First-principles data

Within HSEsol, Ti2NbMoN2 (space group P4mm) (remark: doubtful: the cells may differ in a second way, such as a distortion that only some of them made, so their differences needn't come from the stated change) is found to have an alloy formation enthalpy from the P4/nmm parent compounds TiMoN and TiNbN of 46.25 meV per atom.